r2SCAN+rVV10 predicts that the reaction PHC(CH3)3* → PC(CH3)3* + H* (decomposition of an adsorbed fragment; the group's H moves to a surface Ge atom that is three or more bonds from its site, and its P atom bonds to a surface Ge atom that is two bonds from its site) at the two atoms of one dimer (Ge-PHC(CH3)3 and Ge-H) on Ge(001)-(2×1), bare except at the reaction site (cell cross-section 2.56 nm² parallel to the surface) has a H-Ge bond length of the newly formed bond in the product of 1.54 Å and a P-Ge bond length of the newly formed bond in the product of 2.47 Å.